Compound  Symmetry  Case  Functional  Remark  Surface energy per unit area [J/m2]
CoFe₄Ga  P4/mmm  (101) slab, 10.8 Å thick layer  PBEsol  -  2.5
TlAt  Fm-3m  (001) surface, 7.0 Å film  r²SCAN+rVV10+SOC  -  0.2
B19 IrW  -  (001) slab, 4.8 Å thick layer  r2SCAN  -  2.6
Cu₅PdY₆  Cmmm  (010) slab, 21.8 Å thick layer  r2SCAN  -  1.2
CoTi₃  Imm2  (100) slab, 8.6 Å thick layer  PBEsol  -  2.3
GeZr₂  P4/nmm  (001) slab, 7.7 Å thick layer  BEEF-vdW  -  1.8
PRbZn  P6̄m2  (112̄0) slab, 12.2 Å thick layer  PBEsol  -  0.5
BaO₃Sr₂  Immm  (100) slab, 5.5 Å thick layer  MACE-MPA-0+D3(BJ) (machine-learned potential)  -  1.3
V3CrMn  Cmcm  (001) surface, 8.1 Å film  LDA  doubtful: it includes the strain energy of another functional's geometry  3.5
MoTi₄  I4/m  (100) slab, 3.6 Å thick layer  PET-OMat-S (machine-learned potential)  -  2.0
RhAg3Zn4  P4/mmm  (110) surface, 8.6 Å film  PBEsol  -  1.3
Al₂Cu₄Ni  Cm  (010) slab, 5.4 Å thick layer  LDA  doubtful: it includes the strain energy of another functional's geometry  2.0
CsHO  Pnma  (100) slab, 4.4 Å thick layer  r2SCAN  -  0.2
GaInO₄Zn  R3m  (112̄0) slab, 6.6 Å thick layer  SevenNet-l3i5 (machine-learned potential)  -  0.9
CaY5Se6  C2/m  (010) surface, 18.1 Å film  PBEsol  -  1.0
AgSn4Sb5  I4/mmm  (110) surface, 12.0 Å film  LDA  doubtful: it includes the strain energy of another functional's geometry  0.4
Au₂RhZn₃  P4/mmm  (110) slab, 8.6 Å thick layer  PET-OMat-S (machine-learned potential)  -  1.0
PoRa  Fm3̄m  (001) slab, 14.6 Å thick layer  PET-MAD-S 1.6 (machine-learned potential)  -  0.3
CrPd₄  I4/m  (001) slab, 7.7 Å thick layer  HSEsol  not the ground state; doubtful: it includes the strain energy of another functional's geometry  1.7
NiRu₄Zr₅  P4/mmm  (101) slab, 9.5 Å thick layer  HISS  doubtful: it includes the strain energy of another functional's geometry  2.6
La2RhAs2  P63/mmc  (11-20) surface, 6.4 Å film  rev-vdW-DF2  doubtful: it includes the strain energy of another functional's geometry  1.3
Ta₂TiW₈  C2/m  (001) slab, 13.7 Å thick layer  r2SCAN  -  3.8
Pt2Sn  I4/mmm  (100) surface, 7.8 Å film  r2SCAN  -  1.4
In5P3Sb2  C2  (100) surface, 9.7 Å film  LDA  doubtful: it includes the strain energy of another functional's geometry  0.8
Ca2BN2Cl  Pnma  (001) surface, 9.0 Å film  r2SCAN  -  1.8
C₄MoTi₂Zr  R3m  (112̄0) slab, 6.2 Å thick layer  HSE06  doubtful: it includes the strain energy of another functional's geometry  3.2
Cu₂HgIn₂S₅  Cm  (010) slab, 7.9 Å thick layer  HISS  doubtful: it includes the strain energy of another functional's geometry  0.5
Mo₄Nb₃W₂  P3̄m1  (101̄0) slab, 11.7 Å thick layer  r2SCAN  -  3.2
Hf₅N₄  I4/m  (100) slab, 3.5 Å thick layer  PBEsol  -  2.4
Sc₃Se  Cmcm  (001) slab, 12.7 Å thick layer  vdW-DF3-opt2  doubtful: it includes the strain energy of another functional's geometry  1.6
Ag₂BaHfSe₄  I222  (001) slab, 12.7 Å thick layer  HSE06  -  0.2
Fe6PtPdNi2  P4mm  (110) surface, 3.7 Å film  r2SCAN  -  2.2